First-principles data

Task: estimate the GGA-PBEsol result for SrAuIn (010) in No. 62 (7.1 Å thick film).
Answer: density of states within about 0.2 eV of the Fermi level 0.815 states/eV per atom

Q: What does r2SCAN meta-GGA give for NiCu (001) in No. 12 (11.5 Å thick film)?
A: The density of states within about 0.2 eV of the Fermi level is 0.956 states/eV per atom, the spin polarisation near the Fermi level is -62.59 % and the largest spin moment on one atom is 0.571 μB.